Calculated properties

According to r2SCAN meta-GGA, orthorhombic Al1 In2 Mg3 Y6 (Immm) has a mean nearest-neighbour (NN) distance of indium for a coordination number of 8 of 3.257 Å.

At the DD-PBE0 level, Mg5S3Se2 (Cm) (-2.4% biaxial strain in the (001) plane) shows a theoretical minimum direct band gap of 4.550 eV.